First-principles data

VRu$_2$Ir$_6$ [C2/m], 193Ir Mössbauer parameters; r2SCAN; site-averaged isomer shift δ$_{IS}$ (rel. to Ir metal): 0.57 mm/s
Mg2Ir3Sn [P-3m1], 193Ir Mössbauer spectrum; r2SCAN; site-averaged isomer shift δ$_{IS}$ (rel. to Ir metal): -0.91 mm/s